Task: estimate the DFT (r2SCAN) result for the sodium carbide NaC6 in P2/m.
Answer: crystal density 2.12 g/cm3, ΔE vs. competing phases 35 meV per atom, cohesive energy 6.65 eV atom⁻¹ and electronic DOS g(EF) 0.24 per eV per atom

Task: estimate the DFT (r2SCAN) result for the platinum boride Pt3B2 in P63/mmc.
Answer: crystal density 16.40 g/cm3, cohesive energy 6.08 eV atom⁻¹ and electronic DOS g(EF) 0.139 per eV per atom

Q: What does DFT (r2SCAN) give for Co2TaAl in Fm-3m?
A: The crystal density is 10.42 g/cm3, the ΔE vs. competing phases is -102 meV per atom, the cohesive energy is 5.75 eV atom⁻¹ and the electronic DOS g(EF) is 0.19 per eV per atom.

Task: estimate the DFT (r2SCAN) result for the barium cobalt germanide BaCo2Ge2 in I4/mmm.
Answer: crystal density 6.59 g/cm3, ΔE vs. competing phases 53 meV per atom, cohesive energy 4.18 eV atom⁻¹ and electronic DOS g(EF) 0.29 per eV per atom

Q: What does DFT (r2SCAN) give for Ag2WMoO6 in Fm-3m?
A: The crystal density is 8.32 g/cm3, the ΔE vs. competing phases is 183 meV per atom, the cohesive energy is 5.21 eV atom⁻¹ and the electronic DOS g(EF) is 0.25 per eV per atom.

Q: What does DFT (r2SCAN) give for AgAsTeO6 in P-31c?
A: The crystal density is 5.82 g/cm3, the ΔE vs. competing phases is -27 meV per atom and the cohesive energy is 3.77 eV atom⁻¹.

Task: estimate the vdW-DF-cx result for ScSbS3 in R3m.
Answer: crystal density 3.93 g/cm3 and ΔE vs. competing phases 63 meV per atom

Task: estimate the DFT-PBEsol result for Cs3Ag2 in C2/m.
Answer: crystal density 2.84 g/cm3, ΔE vs. competing phases 52 meV per atom and electronic DOS g(EF) 0.76 per eV per atom

Q: What does DFT (r2SCAN) give for SrNdGaGeO6 in P21?
A: The crystal density is 6.93 g/cm3 and the ΔE vs. competing phases is 34 meV per atom.

Task: estimate the DFT (r2SCAN) result for La2Fe2Si2N in C2/m.
Answer: crystal density 6.00 g/cm3, ΔE vs. competing phases 73 meV per atom, cohesive energy 5.23 eV atom⁻¹ and electronic DOS g(EF) 0.38 per eV per atom

Task: estimate the DFT (r2SCAN) result for LiMgGe in Pnma (no spin).
Answer: crystal density 3.25 g/cm3, cohesive energy 2.66 eV atom⁻¹ and electronic DOS g(EF) 0.247 per eV per atom

Q: What does r2SCAN+rVV10 give for ordered MgSe0.75S0.25 in R3m?
A: The crystal density is 3.88 g/cm3, the ΔE vs. competing phases is 14 meV per atom and the cohesive energy is 3.82 eV atom⁻¹.